DFT results

Task: estimate the PBE+D3(BJ) result for the (0001) surface plane of hexagonal sodium antimonide (space group P6_3/mmc) (film thickness 9.5 Å).
Answer: computed minimum direct band gap 0.627 eV
When Na3Sb (hexagonal, P63/mmc) is measured, the band gap is 1.1 eV (n-type photocathode).